Calculated properties

formula & system & functional & remark & isotropic HFCC for lanthanum-139 [MHz] & axial component T of the ¹³⁹La A-tensor (A∥ = a_iso + 2T) [MHz] \\
\hline
hexagonal lanthanum(III) oxide & oxygen divacancy (VO–VO), charge +1, spin 1/2, on the O site with 6 La at a mean 2.73 Å and the O site with 4 La at a mean 2.39 Å, about Cs symmetry, nucleus: La with 6 O at 2.33 to 2.74 Å, 6.69 Å from the atom with the most spin & PBEsol on HSE06 geometries & hardly checked against measurements for such a metal; the orbital term is left out, and may be large; the isotropic part lacks core polarization & 40.4 & 11.3 \\